First-principles data

Q: What does r2SCAN give for a substitutional S impurity in fcc Ir in Fm-3m, No. 225 (remark: the same calculation in PBEsol missed its lab check)?
A: The relaxation volume ΔV_rel is 2.5 Å³, the biaxial strain coefficient of the formation energy, (111) plane, tensile strain positive is -86 meV/%, the rate of change of the formation energy with uniaxial-stress tensile strain along [100], lowest value over orientations is -45 meV/% and the highest slope of formation energy vs. tensile strain among defect orientations, uniaxial stress along [100] is -16 meV/%.

Q: What does rev-vdW-DF2 give for one Ta atom on free-standing monolayer 1H-TaS2 with one S vacancy in the upper face (where it lands from above) (remark: the same calculation in r2SCAN+rVV10 missed its lab check)?
A: The Δz from the sheet mid-plane (positive upward) is 2.01 Å.

Task: estimate the r2SCAN result for interstitial C adjacent to an O interstitial in 4H-SiC in P6_3mc, No. 186 (4H polytype, charge +1, Cs symmetry, local vibrational mode: the 3rd highest of 4).
Answer: harmonic vibrational frequency shift on substituting ¹³C for the defect's ¹²C -5.2 cm-1 and harmonic wavenumber shift Δν on substituting ¹⁸O for ¹⁶O at the defect's oxygen site -37.0 cm-1

Task: estimate the optB88-vdW//rev-vdW-DF2 result for the decomposition of chemisorbed or physisorbed AlI2 to surface-bound AlI and I on Al/Sc-terminated Al3Sc(111) (remark: the same calculation in rev-vdW-DF2 missed its lab check).
Answer: transition-state energy relative to the adsorbed reactant 0.09 eV

Task: estimate the PBEsol (partly with r2SCAN force constants) + T-matrix and Boltzmann transport result for a Fe interstitial in wurtzite AlN (1×10^20 uncharged defects per cm³, each with 2 unpaired electrons, mean over directions) (remark: the same calculation in r2SCAN missed its lab check; leaves out scattering by the defect's spin or reorientation).
Answer: lattice contribution to thermal conductivity at 300 K including boundary scattering with L_b = 20 nm 26.2 W m-1 K-1, lattice contribution to thermal conductivity at 300 K including boundary scattering with L_b = 100 nm 51.0 W m-1 K-1 and lattice contribution to thermal conductivity at 300 K including boundary scattering with L_b = 1000 nm 79.5 W m-1 K-1

Q: What does r2SCAN give for substitutional Pt on the Ga site in cubic GaAs (remark: the spin is unsure)?
A: The unpaired electron number in the q = +1 state is 0.0, the unpaired electron number in the q = 0 state is 1, the unpaired electron number in the q = -2 state is 1, the local magnetic moment on the Pt atom in charge state 0, within its PAW sphere is 0.32 μ_B and the local magnetic moment on the Pt atom in charge state -2, within its PAW sphere is 0.33 μ_B.

Q: What does r2SCAN+rVV10//rev-vdW-DF2 give for atomic N adsorbed on Si-terminated tetragonal WSi2(112) (remark: the same calculation in rev-vdW-DF2 missed its lab check)?
A: The formation energy ΔE_f with respect to gaseous NH3 and H2 is -0.04 eV.

Task: estimate the transition-state theory on optB88-vdW//r2SCAN+rVV10 result for the reaction Hf(OtBu)4 → Hf(OtBu)3* + OtBu* (Hf(OtBu)4 = tetrakis(tert-butoxo)hafnium) on amorphous HfO2 with 6.7 OH/nm² (surface cell area 2.39 nm², p = 10 Pa) (remark: r2SCAN+rVV10 missed its lab check on sticking probabilities; a higher saddle may lie on the way; an approximate top, which may be no true saddle; one patch of a glass that a learned potential made; with estimated vibrations).
Answer: log10(k/s⁻¹) from the adsorbed state at 250 °C 3.6

Task: estimate the transition-state theory on optB88-vdW//r2SCAN+rVV10 result for the reaction Hf(MeCp)2Me(OMe) → Hf(MeCp)2(OMe)* + Me* (Hf(MeCp)2Me(OMe) = methoxo(methyl)bis(methylcyclopentadienyl)hafnium) at a full inhibitor layer of (dimethylamino)trimethylsilane (bound by SiMe3(NMe2) → SiC5H14N* + ½ H2; 1.9 per nm²) on bare ruthenium(0001) (surface cell area 1.57 nm², p = 10 Pa) (remark: not checked against measurements; from a constrained structure, not a true saddle; the inhibitors move aside, over an unknown barrier; the top may be a constrained point on the way into the layer; with estimated vibrations).
Answer: log10(k/s⁻¹) from the adsorbed state at 250 °C 1.1

Task: estimate the r2SCAN on rescaled PBEsol geometries result for a free-standing 0.23 nm thick (111) film of Pt in Fm-3m (1 atomic layer, 300 K, current along [10-1]) (remark: not checked against measurements).
Answer: ballistic conductance per unit width at E − E_F = -0.2 eV 9.14 G₀/nm, ballistic conductance per unit width at E − E_F = -0.1 eV 8.43 G₀/nm, ballistic conductance per unit width at E − E_F = +0.1 eV 7.24 G₀/nm and ballistic conductance per unit width at E − E_F = +0.2 eV 6.36 G₀/nm

Task: estimate the r2SCAN+rVV10 result for WSe2 (2H, freestanding monolayer, 2% biaxial tension) with Re in place of one W atom (remark: not checked against measurements).
Answer: defect formation energy in the neutral charge state, with chemical potentials set by hcp Re and bcc W 1.48 eV

Task: estimate the r2SCAN+rVV10 result for the reaction Si-H + H2O → Si-OH + H2 of one molecule with one Si-H bond in amorphous hydrogenated silicon carbonitride (a-SiCN:H) containing 21 at.% hydrogen (Si46N32C26H28 model) (at one 1.49 Å bond picked for a low transition state, with the attacked Si bonded to 1 H, 1 N and 2 C, and the leaving H to 1 Si, at the transition state) (remark: the glass is a bond-switching model; other bonds change too).
Answer: imaginary normal-mode frequency with the remainder of the glass matrix immobilized 139 cm-1, interatomic distance from the attacked Si center to the leaving-group H 2.08 Å, distance between the attacked Si and the O of the molecule 1.89 Å, distance between the attacking molecule's oxygen and the transferring hydrogen 1.00 Å and distance d between the departing hydrogen and the hydrogen being transferred 1.52 Å

Task: estimate the scalar-relativistic Hartree-Fock result for a single gas-phase pair of neutral O and Ca atoms (lowest-lying state found, measured from the free-atom dissociation limit) (remark: not checked against measurements).
Answer: interatomic potential energy U(r) at r = 0.35 Å 1036.5 eV, interatomic potential energy U(r) at r = 0.4 Å 757.7 eV, interatomic potential energy U(r) at r = 0.45 Å 570.0 eV, interatomic potential energy U(r) at r = 0.5 Å 431.3 eV, interatomic potential energy U(r) at r = 0.6 Å 240.9 eV and interatomic potential energy U(r) at r = 0.7 Å 133.8 eV

Q: What does PBE0-D3(BJ) on r2SCAN+rVV10 geometries give for the reaction Si-CH3 + HCl → Si-Cl + CH4 of one molecule with one Si-CH3 bond in hydrogenated amorphous silicon carbonitride (SiCN:H) with 39% H (modelled as Si36N22C28H54) (at one 1.87 Å bond picked for a low transition state and for a low product, with the attacked Si bonded to 2 N and 2 C, and the leaving C to 3 H and 1 Si at angles of 110°, 111° and 113° to the bond) (remark: the same calculation in r2SCAN+rVV10 missed its lab check on reaction energies; the glass is a bond-switching model)?
A: The reaction energy E_rxn (w.r.t. the isolated molecule and bare glass, by-product outgassed, negative if downhill) is -1.30 eV.

Q: What does PBEsol on rescaled r2SCAN geometries give for an unsupported nanowire of diameter 0.79 nm with its axis along [110], made of Mo in Im-3m, No. 229 (14 atoms/cell) (remark: not checked against measurements)?
A: The energy ΔE above the bulk crystalline phase (T = 0 K) is 1.691 eV atom⁻¹ and the effective surface energy γ_eff at 0 K (excess energy per nominal area) is 3.47 J/m2.

Q: What does RPBE//r2SCAN+rVV10 give for the reaction AlMe3 → AlMe2* + Me* (dissociative adsorption) on bare α-Al2O3(0001) (1.37 nm² supercell) (remark: not checked against measurements; the path is probably at a poor site)?
A: The ΔE_rxn (separated reactants → product) is -1.51 eV.

Task: estimate the r2SCAN result for an O atom (bonded to 1 Ga and 3 Zn; 3.25 Å from the defect) at interstitial H (charge -1; as a hydroxyl; nearest metals Ga at 2.4 Å, Zn at 2.5 Å, Zn at 2.5 Å, Zn at 2.6 Å and Zn at 3.0 Å) in amorphous GaZnO_x (Ga/Zn = 1/2) (remark: not checked against measurements; a learned potential made the glass; it may ionize in a larger cell; metals trap two of the electrons, and in HSE06 such forms are almost never as stable as charge +1; without the cell's charged background, about 0.2 eV higher per unit of positive charge; with the core hole its sign may differ).
Answer: initial-state O 1s binding energy relative to the average for oxygen in the defect-free film 0.27 eV and initial-state chemical shift of the O 1s XPS binding energy from the same atom's defect-free value -0.18 eV

Q: What does B2GP-PLYP-D3(BJ)//ωB97X-D3(BJ) give for the gas-phase dissociative ionization e⁻ + GaMe(vinyl) → GaMe⁺ + C2H3 + 2 e⁻ (remark: not checked against measurements)?
A: The 0 K thermochemical threshold energy is 9.56 eV.

Q: What does transition-state theory on HSE06-D3(BJ)//r2SCAN+rVV10 give for acetone adsorbed on SiOCH, modeled as methylated amorphous SiO2 with 2.8 Si-CH3 and 1.4 OH per nm² (1.45 nm² supercell) (remark: not checked against measurements; one patch of a glass that a learned potential made; the slab may have a lower form)?
A: The Arrhenius parameter E_a of molecular desorption at 250 °C is 0.76 eV, the log10 k_des (k_des in s⁻¹) for desorption of the intact molecule at 150 °C is 7.8, the log10 k_des (k_des in s⁻¹) for desorption of the intact molecule at 250 °C is 9.5, the log10 k_des (k_des in s⁻¹) for desorption of the intact molecule at 350 °C is 10.7 and the log10 k_des (k_des in s⁻¹) for desorption of the intact molecule at 450 °C is 11.5.

Q: What does HSE06 on r2SCAN geometries give for a Zn atom (bonded to 5 O at 1.95 to 2.47 Å) in In-Ga-Zn oxide (amorphous, 5:1:6 metal atomic ratio) (sample 1, generated by quenching, no defect introduced) (remark: such values missed their lab check; a learned potential made the glass; the sign means little, as η is near 1)?
A: The C_Q (e²qQ/h) of ⁶⁷Zn is -16.8 MHz.

Task: estimate the scalar-relativistic r2SCAN result for an isolated pair of neutral Ne and Sn atoms (lowest electronic state found, classical scattering by the repulsive part of the potential, Sn striking Ne at rest, by laboratory energy) (remark: not checked against measurements).
Answer: nuclear stopping cross section per target atom at a projectile energy of 688 eV 590 eV Å², nuclear stopping cross section per target atom at a projectile energy of 2065 eV 1060 eV Å², nuclear stopping cross section per target atom at a projectile energy of 6883 eV 1720 eV Å² and nuclear stopping cross section per target atom at a projectile energy of 20648 eV 2420 eV Å²

Task: estimate the optB86b-vdW on r2SCAN geometries result for Ni diffusion via vacancies in TaC (tantalum carbide) in Fm-3m, No. 225 (occupying the Ta lattice site, associated with a missing Ta atom) (remark: the same calculation in r2SCAN missed its lab check; a lower path may be missing).
Answer: Q at fixed vacancy concentration 3.96 eV

Task: estimate the r2SCAN-D4/SMD//B3LYP-D4 result for the aqueous cleavage of the Al-O bond of [Al(OH)3-OSi(OH)3]⁻ (a cluster model of a silicate of Al) by HCl (3 further explicit waters, etchant at 1 mol/L, its parts already together, a path on which the metal first binds the new group) (remark: this method missed its lab check; the change with temperature is unreliable; the metal has fewer neighbors than in many solids, so may react far more easily than its film; the metal may hold too few waters; ωB97M-V's barriers on metals are below measured ones; forms with a further bridge, which can be much lower, were left out).
Answer: log10(k_Eyring/s⁻¹) per bond at 80 °C with 1 mol/L pre-associated etchant 5.0

Q: What does r2SCAN+rVV10 give for AlN (wurtzite), Zn content 8.33% and Si content 8.33% of cation sites ((0001) film, ε_xx = ε_yy = -1%, single SQS cell (Al40Zn4Si4N48), single ferroelectric domain) (remark: not checked against measurements)?
A: The e33 is 1.22 C/m2, the e31 is -0.64 C/m2, the e15 is -0.38 C/m2 and the effective piezoelectric stress coefficient e31,f of a clamped film is -0.97 C/m2.

Task: estimate the PBEsol result for Ir–Al vacancy pair in Ir-Al compound IrAl in Pm-3m, No. 221 (remark: not checked against measurements; pairs of vacancies form at almost no cost in this crystal).
Answer: association energy (energy cost of separating the pair) for Al vacancy and Ir vacancy -0.42 eV

Q: What does transition-state theory on rev-vdW-DF2//r2SCAN+rVV10 give for the reaction [C5H7O2]* + Ti(NMe2)4 → NMe2* + [C5H7O2]Ti(NMe2)3 (Ti(NMe2)4 = tetrakis(dimethylamido)titanium) at a full inhibitor layer of acetylacetone (enol) (bound by Hacac + NH2* → C5H7O2* + NH3; 3.4 per nm²), less one molecule per cell, on a-Si3N4 with an areal density of 4.3 per nm² for NH2 and 4.3 per nm² for NH (surface cell area 1.16 nm², p = 10 Pa) (remark: not checked against measurements; from a constrained structure, not a true saddle; its edge-sharing tetrahedra may be unusually reactive; one patch of a glass that a learned potential made; the final products' energy is unknown; the slab has a lower form; with estimated vibrations)?
A: The log10 of the net rate per site in s⁻¹ at 150 °C, for this reaction in the absence of competing ones is -45.1, the log10 of the net rate per site in s⁻¹ at 250 °C, for this reaction in the absence of competing ones is -37.3 and the log10 of the net rate per site in s⁻¹ at 350 °C, for this reaction in the absence of competing ones is -31.9.

Task: estimate the PBEsol on r2SCAN geometries result for Co interstitial in a-GeSe2 (in charge state +1, E_F = (E_VBM + E_CBM)/2, averaged over the most favourable site per cell) (remark: not checked against measurements; a learned potential made the glass; the guest binds to a flaw of the glass in some cells; the glass settled further in some cells).
Answer: dissolution energy relative to bulk Co 0.49 eV and solution energy relative to a free cobalt atom -5.33 eV

Q: What does HSE06 give for Ge on Si's site next to N on Si's site in diamond cubic Si in Fd-3m (in its lowest form at each charge)?
A: The relaxation volume for q = -1, E_F at the VBM is -20.1 Å³, the defect relaxation volume in charge state -1 at E_F = E_CBM is -17.2 Å³, the gradient of formation energy against tensile biaxial strain, (001) plane, charge -1, p-type limit (E_F at VBM) is 154 meV/%, the strain derivative of the defect formation energy for uniaxial stress along [110] (tensile strain positive), charge state -1, E_F at the VBM, minimum over defect orientations is -3 meV/% and the max. dE_f/dε over orientations (uniaxial stress ∥ [110], tensile ε > 0, q = -1, E_F = E_VBM) is 147 meV/%.

Task: estimate the r2SCAN result for Si on Al's site next to a vacancy of Al in Al in Fm-3m (in the lowest form on its migration path) (remark: a rival form or path lies close; the same calculation in PBEsol missed its lab check).
Answer: lowest principal value of the force dipole tensor (positive when it dilates the crystal) -4.3 eV, middle principal value of the elastic dipole tensor P_ij (positive = expands the crystal) -3.6 eV and largest eigenvalue of the defect force-dipole tensor (positive when the defect expands the lattice) -3.6 eV

Task: estimate the r2SCAN+rVV10 on rev-vdW-DF2 geometries result for an ordered monolayer of the thiol C12H10S (R-SH → RS* + ½ H2, R = biphenyl-4-yl) on bare TiN(100) (remark: this kind of calculation missed its lab check).
Answer: optimal packing density among 3.2, 3.74 and 4.48 (lowest energy per molecule) 3.20 molecules/nm²

Task: estimate the B3LYP-D4/C-PCM result for the third transition state in the aqueous cleavage of the Si-O bond of SiF2-O in the ring SiF2O(SiH2O)2 (a cluster model of strained SiO2) by HF with H3O⁺ (3 further explicit waters, etchant at 1 mol/L, its parts already together, associative path; at this point: Si-O breaks).
Answer: silicon–oxygen separation along the bond to the leaving group 2.137 Å and absolute value of the imaginary frequency 114 cm-1

Q: What does r2SCAN+rVV10//rev-vdW-DF2 give for H2O_ads → OH_ads + H_ads on aluminum-terminated theta-phase CuAl2(001) (remark: the same calculation in rev-vdW-DF2 missed its lab check)?
A: The transition-state energy relative to the adsorbed reactant is 0.34 eV and the transition-state energy relative to the gas-phase reactant is -0.36 eV.